DFT-r2SCAN predicts that rock-salt baria (under biaxial strain of +0.5% in the (110) plane) has a theoretical minimum direct energy gap of 2.376 eV. When unstrained BaO (NaCl type, Fm-3m) is measured, the smallest direct gap is 3.98 eV (single crystal, 2 K, direct gap at X point).
PET-MAD-S 1.6 (machine-learned potential) gives BaB2SiS6 [P1] a frequency of the lowest Γ-point optical mode (negative values denote imaginary frequencies) of 78.81 cm⁻¹.
DFT-PBEsol gives AlSiCN [P3m1] (remark: without LO-TO splitting) a highest-frequency Γ mode without LO–TO splitting of 792 cm⁻¹.
DFT (LDA) predicts that Zr2N2O [I4/mmm] has a theoretical band-gap energy of 1.52 eV.
WC predicts that CaMgPd2Al2 [P-3m1] (remark: doubtful: it includes the strain energy of another functional's geometry) has a formation energy per atom of -0.66 eV/atom.
r2SCAN+D3(BJ) predicts that Zr4N3 [Cmmm] has a DOS within ~0.2 eV of E_F of 0.372 states/eV per atom.
DFT (LDA) predicts that Sc7Ti [P-6m2] has an atomic volume of 21.5 Å3/atom.
PET-MAD-S 1.6 (machine-learned potential) gives KNaCaSn [F-43m] a frequency of the lowest Γ-point optical mode (negative values denote imaginary frequencies) of 100.3 cm⁻¹, a directionally averaged lattice thermal conductivity κ_L at 300 K of 1.205 W/m·K and an average κ_L at 300 K (isotopically pure) of 1.211 W/m·K.